Computed values

compound	symmetry	method	remark	E_f [eV/atom]
NbMoSSe3	P3m1, trigonal	DFT (LDA)	doubtful: it includes the strain energy of another functional's geometry	-0.87
HfTe2	P-3m1	MACE-MPA-0 (machine-learned potential)	doubtful: it includes the strain energy of another functional's geometry	-0.83
calcium aluminum hafnium oxide CaAl2HfO6	R32, rhombohedral	MACE-MPA-0+D3(BJ) (machine-learned potential)	-	-3.32
niobium vanadium selenide NbVSe5	Cm, monoclinic	DFT (r2SCAN)	doubtful: it includes the strain energy of another functional's geometry	-0.45
SnSiO4	P6_3, hexagonal	rSCAN	doubtful: it includes the strain energy of another functional's geometry	-2.24
TaNbC2	Pmm2	DFT (LDA)	-	-0.26
CdZnSeTe	R3m, rhombohedral	DFT-PBE	-	-0.38
MgGeF4	Pmn21	PET-MAD-S 1.6 (machine-learned potential)	doubtful: it includes the strain energy of another functional's geometry	-2.83
erbium niobium carbide ErNbC2	R-3m, rhombohedral	MACE-MPA-0 (machine-learned potential)	-	-0.53
vanadium tantalum niobium carbide VTa2NbC4	Pmm2, orthorhombic	r2SCAN+rVV10	-	-0.66
AlB5P6	Amm2, orthorhombic	PBE+D3(BJ)	-	0.15
vanadium aluminum nitride V3Al2N	P4_132, cubic	DFT-PBEsol	-	-0.70